DFT-r2SCAN run on amorphous form of InGaZnO4, O atom (bonded to 1 Ga and 2 Zn; to 1 In, 1 Ga and 1 Zn without the defect; 2.18 Å from the defect) at an O vacancy (charge +2; the missing O was bonded to 1 In, 1 Ga and 1 Zn; nearest metals Zn at 2.3 Å, In at 2.6 Å, Ga at 2.7 Å, Zn at 3.2 Å and In at 3.4 Å) (remark: not checked against measurements; a learned potential made the glass; without the cell's charged background, about 0.2 eV higher per unit of positive charge; with the core hole its sign may differ) finished: initial-state O 1s binding-energy shift (relative to its element's mean in the defect-free film) = -0.32 eV, initial-state O 1s binding-energy shift (relative to the same atom without the defect) = 0.10 eV